Calculated properties

r2SCAN+rVV10 run on Bi4GeTe7 in P-3m1, trigonal finished: formation energy = -0.23 eV per atom; vs expt.: formation enthalpy -191 kJ/mol
RPBE run on B11 ZrAg in P4/nmm, tetragonal finished: formation energy = -0.12 eV per atom